At the PET-OMat-S (machine-learned potential) level, Au6Si (P4/mmm) shows an elastic tensor component C44 of 23.02 GPa, a Poisson's ratio (Voigt–Reuss–Hill average) of 0.428, a longitudinal acoustic velocity (polycrystalline average) of 3.061 km/s, an aggregate shear-wave velocity VS of 1.084 km/s and a Debye temperature from elastic wave velocities of 139.7 K.
According to PET-OMAD-S (machine-learned potential), Cd5Zn2S6Se (R3m) has an elastic tensor component C44 of 16.55 GPa, a Poisson's ratio (Voigt–Reuss–Hill average) of 0.357, a longitudinal acoustic velocity (polycrystalline average) of 4.246 km/s, an aggregate shear-wave velocity VS of 2.000 km/s and a Debye temperature from elastic wave velocities of 233.7 K.
According to PET-OMAD-S (machine-learned potential), NbPt5Cu2 (I4/mmm) has an elastic tensor component C44 of 117.9 GPa, a Poisson's ratio (Voigt–Reuss–Hill average) of 0.322, a longitudinal acoustic velocity (polycrystalline average) of 4.436 km/s, an aggregate shear-wave velocity VS of 2.275 km/s and a Debye temperature from elastic wave velocities of 312.4 K.
At the PET-OMat-S (machine-learned potential) level, CrPt4NiP (P4/mmm, No. 123) shows an elastic tensor component C44 of 57.05 GPa, a Poisson's ratio (Voigt–Reuss–Hill average) of 0.337, a longitudinal acoustic velocity (polycrystalline average) of 4.322 km/s, an aggregate shear-wave velocity VS of 2.143 km/s and a Debye temperature from elastic wave velocities of 293.1 K.
According to r²SCAN, HfRh (P4/mmm) has an elastic tensor component C44 of 54.62 GPa.
According to SevenNet-l3i5 (machine-learned potential), Co2PtPd (P4/mmm, No. 123) has an elastic tensor component C44 of 99.48 GPa, a Poisson's ratio (Voigt–Reuss–Hill average) of 0.317, a longitudinal acoustic velocity (polycrystalline average) of 4.778 km/s, an aggregate shear-wave velocity VS of 2.476 km/s and a Debye temperature from elastic wave velocities of 346.4 K.
According to PET-OMat-S (machine-learned potential), CdTaNi2 (P4/mmm, No. 123) has an elastic tensor component C44 of 53.76 GPa, a Poisson's ratio (Voigt–Reuss–Hill average) of 0.331, a longitudinal acoustic velocity (polycrystalline average) of 4.193 km/s, an aggregate shear-wave velocity VS of 2.108 km/s and a Debye temperature from elastic wave velocities of 284.0 K.
According to HSE06, CaLi (Pm-3m, No. 221) has an elastic tensor component C44 of 10.73 GPa, a Poisson's ratio (Voigt–Reuss–Hill average) of 0.262, a longitudinal acoustic velocity (polycrystalline average) of 4.869 km/s, an aggregate shear-wave velocity VS of 2.764 km/s and a Debye temperature from elastic wave velocities of 286.8 K.